1. CuRb4SbBr3 (P-6m2, No. 187): RPBE cell volume per atom 50 Å^3/atom